Simulation summary

1. HfNb<sub>5</sub>CN<sub>5</sub> [P3m1, no. 156], at p = 8 GPa: WC electronic DOS in a window of about ±0.4 eV centered on the Fermi energy 0.399 states/eV per atom
2. MnPdCoPt5 [Pmm2]: GGA-PBEsol volume per atom 14 Å^3/atom
3. SbPS<sub>4</sub> (antimony thiophosphate) [P3m1, no. 156]: SCAN (remark: doubtful: it includes the strain energy of another functional's geometry) heat of formation 0.0 eV/atom
4. ordered Cd<sub>0.25</sub>Zn<sub>0.75</sub>O [Cm, no. 8], biaxially strained by +3.6% in the (001) plane: GGA-PBEsol lattice parameter a 12.60 Å, length of lattice vector b 3.421 Å, lattice parameter c 5.611 Å, density ρ 5.915 g/cc, average distance from each atom to its closest neighbor 2.010 Å, shortest Zn–X distance (X in the first shell) 1.971 Å
5. ordered Cd<sub>0.75</sub>Zn<sub>0.25</sub>Br<sub>2</sub>, 2D form: RPBE harmonic mean of the directional hole effective masses 0.896 m_e
6. HfTaNb4N6 [Pm], -1.2% uniaxial strain along [010]: r²SCAN longest Nb bond length in the first coordination shell 2.258 Å, strain averaged over the two transverse directions 0.276 %
7. FeNi<sub>2</sub> [Cmmm, no. 65]: EAM (force field) volume per atom 10 Å^3/atom
8. HfSi<sub>5</sub>N<sub>8</sub> [Pm, no. 6]: SevenNet-l3i5 (machine-learned potential) heat of formation -1.1 eV/atom